Simulation summary

crystal; symmetry; case; functional; remark; result
HBr-covered Si(111)-(2×2) adatom–rest-atom reconstruction (3.9 HBr per nm², starting from the bare surface); -; simulation cell with a 1.53 nm² cross-section parallel to the surface; r2SCAN+rVV10; "a rebuilt layer, which a real surface needn't reach; this method missed its lab check on level shifts"; "vacuum-referenced VBM of the slab's upper half -5.46 eV; CBM of the slab's upper half vs. vacuum -4.22 eV"
iPrOH adsorbed on aminated monoclinic HfO2(001), with 3.8 bridging NH2 and 3.8 bridging OH per nm²; -; associative (non-dissociative) adsorption at 0.95 nm⁻²; r2SCAN+rVV10; the surface is metastable, as it has a lower form; "Q_Bader(adsorbate), net 0.01 e; VL shift upon adsorption -0.60 eV"
Ge(100)-(2×1):H with one H per dimer atom; -; etch step (*Ge)2(*GeH)Ge• + COF2(g) → (*Ge)2(*GeH)GeF + COF(g) (the dangling bond taking F from COF2), computational cell spanning 1.28 nm² in the surface plane; HSE06-D3(BJ)//r2SCAN+rVV10; not checked against measurements; "pre-reaction adsorption energy (negative = favorable) -0.23 eV; energy of the separated products relative to the separated reactants 0.57 eV; E(adsorbed products) − E(separated reactants) 0.30 eV; desorption energy E_des of the volatile product 0.27 eV"
α-Al2O3; R-3c; Ge on Al's site next to N on O's site, charge -1, spin 1/2, about C1 symmetry, nucleus: Ge with 1 N at 1.79 Å and 4 O at 1.98 to 2.21 Å, part of the defect and with the most spin; PBEsol on HSE06 geometries; this charge is never the stable one; "germanium-73 quadrupole coupling constant (QCC) 98.5 MHz; net spin within the atom's Voronoi cell 0.390 electrons"